Simulation summary

Crystal & Symmetry & Case & Functional & Hole mass (harmonic mean over directions) [m_e] \\
\hline
WMoSe$_{4}$ & P-3m1 & +2.4% strain applied along the [11-20] axis & GGA-PBE & 0.860 \\
GeGa$_{2}$Sb$_{2}$S$_{7}$ & P3m1 & - & r²SCAN & 0.628 \\